DFT (PBEsol) predicts that cubic ScNi4Ag (space group F-43m, cubic) (constrained to the NdNi4Ag lattice) (remark: doubtful) has a density of electronic states g(E) within roughly 0.2 eV on either side of the Fermi level of 1.162 states/eV per atom.
PBE0 predicts that ScZnAlO4 (space group R3m) (-3.6% uniaxial strain along [0001], other dimensions held) has a theoretical smallest valence-to-conduction band gap at the same k-point of 6.061 eV.